First-principles data

one Sr atom on suspended single-layer 1H-MoSe2 containing one Mo vacancy
functional: RPBE on r2SCAN+rVV10 geometries
remark: not checked against measurements; a trap on the path costs more to leave; leaving the opening costs more
out-of-plane migration barrier through the layer from the landing site: 0.95 eV

hydroxylated α-cristobalite SiO2(101) (single silanols, 4.9 OH/nm²), reaction Sn-O-H* + GaMe3 → Sn-O-GaMe2* + CH4 (next cycle's ligand exchange; following O-H* + SnCl4 → O-SnCl3* + HCl and then O-SnCl3* + H2O → O-SnCl2(OH)* + HCl and then O-SnCl2(OH)* + H2O → O-SnCl(OH)2* + HCl and then O-SnCl(OH)2* + H2O → O-Sn(OH)3* + HCl; the grafted Sn is bonded to one O and one OH of the surface), calculated in a cell of 1.63 square nanometers
functional: transition-state theory on rev-vdW-DF2//r2SCAN+rVV10
remark: r2SCAN+rVV10 missed its lab check on barriers; the starting surface has a lower form
log10 of the rate constant (s⁻¹) for reaction from the adsorbed state at 300 °C: 7.4
log10 of the rate constant (s⁻¹) for reaction from the adsorbed state at 400 °C: 8.1

gaseous Ni(OOH)Cl
functional: ωB97M-V//ωB97X-D3(BJ)
GS spin multiplicity: 3

zircon-type HfSiO4, boron-silicon pair (B_Si–Si_Hf), lowest-energy configuration for each charge state
functional: r2SCAN meta-GGA
remark: not checked against measurements
transition level ε(−/2−) measured from the VBM: 4.95 eV
linear pressure coefficient of ε(-1/-2) − E_VBM: 72 meV/GPa
pressure coefficient of the depth of the (-1/-2) charge transition level below the conduction band edge: -47 meV/GPa

Si occupying one C site near the interface between (11-20)-oriented 4H-SiC and its SiO2 overlayer, 4-fold Si-coordinated site in 4H-SiC, 2.0 Å away from interface 1
functional: HSE06 hybrid DFT
remark: one site in one model; one charge is only metastable; includes a wider rearrangement of the stack; this method missed its lab check
optical transition level for charge -2 → -1 above EV of 4H-SiC: 2.84 eV
reorganization energy in the final charge state, q = -2 → -1: 0.61 eV
mass-weighted atomic displacement on charge capture or emission, ΔQ (-1/-2): 1.8 amu^½ Å

amorphous In-Ga-Zn oxide (In:Ga:Zn = 4:1:1), O atom (bonded to 2 In and 1 Ga; 2.57 Å from the defect) at interstitial H (charge -1; as a hydroxyl; nearest metals In at 2.6 Å, In at 2.7 Å, In at 2.7 Å, In at 3.0 Å and In at 3.1 Å)
functional: HSE06 on r2SCAN geometries
remark: such values missed their lab check; a learned potential made the glass; it may ionize in a larger cell; metals trap two of the electrons, and in HSE06 such forms are almost never as stable as charge +1
oxygen-17 quadrupolar coupling C_Q: 5.42 MHz

elementary step CC(CF3)O* + * → CF3CO* + C* on Rh(100)
functional: rev-vdW-DF2
dTS(C–C) of the breaking bond: 1.85 Å
transition-state imaginary-mode wavenumber with immobile slab atoms, sign dropped: 508 cm-1
q_ads(TS), net Bader charge: -0.85 e
zero-point vibrational energy correction to the forward reaction barrier: -0.05 eV

reaction chain-C6* → CCCCC* + C* on Al/Co-terminated CoAl(110), chain-C6: a chain of bare carbon atoms
functional: RPBE//rev-vdW-DF2
remark: not checked against measurements
energy of reaction with all species adsorbed separately: 0.34 eV

ReCl5 + BH3 → ReHCl4 + BH2Cl (gas-phase ligand exchange)
functional: CCSD(T)//ωB97X-D3(BJ) (ωB97X-V for some structures)
remark: not checked against measurements; strong spin-orbit coupling is left out; its basis overbinds saddles with such heavy atoms, so the barrier is probably too low
ΔHTS (T = 298 K, triplet, step 2/2, rel. to separated reactants): -38.1 kJ/mol

HfZrO4 in Pc, vacancy-hydrogen pair (V_O–H_i), O site, 2 Hf + 2 Zr neighbours at a mean 2.19 Å, net moment 0 μB at charge -1 and 1 μB at charge -2, metastable form at charge -2
functional: HSE06 hybrid DFT
remark: the host also self-traps holes; such energies were too low in their lab check
vertical optical emission energy, defect to valence band, charge -2 before capture: 4.48 eV

Hf-doped wurtzite Al0.75Sc0.25N with Hf on 6.25% of cation sites and charge-compensating vacancies on 2.08% of cation sites, (0001)-oriented film at 0% epitaxial strain, biaxial, one Al32Sc12Hf3N48 special quasirandom structure, uniform switching through the hexagonal layered (h-BN-type) phase
functional: r2SCAN meta-GGA
remark: not checked against measurements
activation barrier for ferroelectric switching: 207.7 meV per formula unit
total energy change on polarization reversal with the dopant configuration frozen: 9.0 meV per formula unit
Psp (half the switching charge along c): 102.6 μC cm⁻²

decomposition of Si3H8* to SiH3SiH2* + SiH3* on t-WSi2(112) with Si termination and a precoverage of 14.5 F/nm², 1.24 nm² of surface per periodic cell
functional: harmonic transition-state theory on r2SCAN+rVV10//rev-vdW-DF2
remark: the same calculation in rev-vdW-DF2 missed its lab check on clean surfaces' barriers; the layer has a lower arrangement that the search missed; the surface itself rearranges; counts from the reactant's rearranged layer; may include a further rebuilding of the surface; a lower path may have been missed; only an estimate, as no saddle converged
log10 of the probability of reaction per impinging gas molecule at 300 °C, provided the layer does not block it: -25.5

cubic Sc2O3 in Ia-3, fluorine-nitrogen pair (F_O–N_O), defect charge 0, C1 point symmetry
functional: RPBE at r2SCAN's lattice
mean N–Sc distance (defect N to 4 Sc neighbours): 2.072 Å
mean F–Sc distance (defect F to 2 Sc neighbours): 2.179 Å

reaction IrCl(CO)3* → IrCl(CO)2* + CO* on Si-terminated IrSi(011) (axes b < a < c) precovered with 7.6 CH3 per nm², 1.57 nm² of surface per periodic cell
functional: harmonic transition-state theory on r2SCAN+rVV10//rev-vdW-DF2
remark: the same calculation in rev-vdW-DF2 missed its lab check on clean surfaces' barriers; an adsorbed state may be short-lived; the layer rearranges into a higher form than its reference, and a lower one may exist; may be too fast, as any rise to the separated fragments isn't counted
decadic logarithm of the forward rate coefficient in s⁻¹ at 200 °C: 5.3
decadic logarithm of the forward rate coefficient in s⁻¹ at 300 °C: 6.1
decadic logarithm of the forward rate coefficient in s⁻¹ at 400 °C: 6.7

anatase TiO2 in I41/amd, Cu on Ti's site, net spin 3 μB at charge 0 and 2 μB at charge -1
functional: r2SCAN meta-GGA
remark: the same atoms are lower as another defect; such energies were too low in their lab check
vertical PL energy, conduction band electron captured by the defect at q = 0: 1.45 eV

Si0.5Ge0.5(100) with Si–OH and Ge–H on every dimer, alternating sides along the dimer row, surface O atom (bonded to H and Si, and to B of the adsorbate; level with the adsorbate-free surface's top heavy atom) beside intact adsorbed BF3, at a coverage of 0.82/nm²
functional: r2SCAN+rVV10
remark: one random arrangement of the alloy
length of the O–H bond: 0.97 Å
length of the O–Si bond: 1.76 Å
substrate–adsorbate bond distance d(O–B): 1.61 Å